Calculations on the reaction O-H* + HfCp(NMe2)3 → O-Hf(C5H5)(NMe2)2* + HNMe2 (HfCp(NMe2)3 = (cyclopentadienyl)tris(dimethylamido)hafnium) on SiOCH, modeled as methylated amorphous SiO2 with 2.8 Si-CH3 and 1.4 OH per nm² (1.45 nm² cell) with r²SCAN+rVV10 (remark: not checked against measurements; one patch of a glass that a learned potential made; the slab may have a lower form) yield a ΔE_rxn (separated reactants → adsorbed products) of -2.14 eV, a ΔE_rxn (separated reactants → separated products) of -1.51 eV and a desorption energy of the gaseous by-product of 0.63 eV.